Calculated properties

Calculations on Hf3VCN3 (Amm2) (spins alternating (100) planes) with PBE yield an atomic volume of 11.2 Å³ per atom. Calculations on trigonal Cd4SSe2Te (P3m1) (+1% (0001) biaxial strain) with PET-OMAD-S (machine-learned potential) yield an atomic volume of 29.0 Å³ per atom.